First-principles data

compound, space group, functional, formation enthalpy [eV per atom]
ZnPo, P63mc, LDA, 0.02